YBi2SbS6 in Cm, sheet, 1 layer by r2SCAN+rVV10 (remark: doubtful) => conduction band minimum below the vacuum level 4.8 eV
Nb2AlN3 in C2/m by DFT-PBEsol => density of electronic states g(E) within roughly 0.4 eV on either side of the Fermi level 0.326 states/eV per atom
In2GaAlO6 in P-6m2 by HSE06@PBE => calculated max. energy gap near EF 3.517 eV, calculated HOMO-LUMO gap 3.517 eV
MoReSn2S8 in Pmm2, Zr_Sn (site 2 of 2), 1 in every 4 substituted by PBE+D3(BJ) => substitutional energy -4.0 eV
scheelite-type ZrGeO4, (001) face, 7.9 Å slab by HSE06@PBE => calculated electronic band gap 5.8 eV
ordered Ge0.5Si0.5O2 in C2, (001) face, 12.7 Å slab by DFT-PBE => calculated electronic band gap 2.9 eV
VTiCN in R3m by DFT-PBE => density of electronic states g(E) within roughly 0.4 eV on either side of the Fermi level 0.442 states/eV per atom
In3GaTe2Se2 in Cm, two-dimensional crystal, 2-layer slab by DFT (LDA) (remark: doubtful) => E_vac − E_VBM 5.3 eV
θ-Al2O3, (110) face, 11.4 Å slab by DFT-r2SCAN => conduction band minimum below the vacuum level 2.8 eV; vs experiment: Al2O3 (phase not stated): electron affinity = 1.35 eV
CrCdSTe in P3m1 by MACE-MPA-0 (machine-learned potential) => mean atomic volume 22 Å3/atom
Bi2Sb2SSe5 in Pm by r2SCAN+D4 => directionally averaged hole effective mass (harmonic mean) 0.195 m₀
ordered PtGe0.5Si0.5 in P21/m, As_Si, 1 in every 8 substituted by DFT-PBEsol => substitutional energy 1.2 eV
Zr2CSn MAX phase in P63/mmc, (11-20) face, 5.1 Å slab by DFT-PBE => density of electronic states g(E) within roughly 0.2 eV on either side of the Fermi level 0.631 states/eV per atom
MoNbS2Se2 in P-6m2 by DFT-PBE => density of electronic states g(E) within roughly 0.4 eV on either side of the Fermi level 0.390 states/eV per atom
monoclinic HfO2, (010) face, 7.7 Å slab by DFT-PBEsol => surface energy γ 2.7 J/m²
TaNbO5 in Pmn21 by MACE-MPA-0 (machine-learned potential) => formation enthalpy -2.9 eV atom⁻¹